First-principles data

formula & space group & system & theory & result \\
\hline
Y$_2$MoNbSi$_2$ & P$\bar{4}$m2, no. 115 & - & OFR2 & density of states within about 0.2 eV of the Fermi level 0.477 states/eV per atom; largest spin moment on one atom 0.114 μB \\
Cd2HfSnO6 & R3 & +1.5% biaxial strain in the (0001) plane & TM & energy relative to the unstrained cell 5.260 meV/atom; mean in-plane stress, positive in tension 4.683 GPa \\
CdZnTe$_2$ & Pmc2$_1$, no. 26 & - & PET-OMat-S (machine-learned potential) & highest zone-centre vibration of the computed cell 168.2 cm⁻¹ \\
NbTa$_5$ & Cmmm, no. 65 & - & BEEF-vdW & computed band gap 0.00 eV \\